Calculated properties

Formula & Space group & System & Theory & min. optical phonon freq. at Γ (imag. as negative) [cm^-1] \\
\hline
InAl₃PAs₃ & Pmm2 & P = 2 GPa & DFT-PBEsol & 53.11 \\
Rb₂AuAs & Cmcm & - & AM05 & 38.07 \\